When Tc on Ga's site in InGaZnO4 in P2/m (with its cations ordered, net spin 2 μB at charge +2 and 3 μB at charge +1) is calculated with DD-r2SCAN (remark: from an extrapolated curve; such barriers missed their lab check, and real ones can be far lower), the height of the crossing point above the initial-state minimum in the configuration coordinate diagram, electron capture at q = +2 is 0.01 eV.